{"formula": "sulvanite-type NbCu3S4", "case": "r2SCAN-optimized structure", "xc": "mTASK", "calculated least direct gap [eV]": 2.48}